Calculated properties

SG4 predicts that HgZnV$_{6}$N (I4/mmm, tetragonal) (remark: doubtful: it includes the strain energy of another functional's geometry) has a mixing enthalpy with respect to P4/mmm V$_{6}$Zn$_{2}$N and P4/mmm V$_{6}$Hg$_{2}$N of 5.656 meV per atom.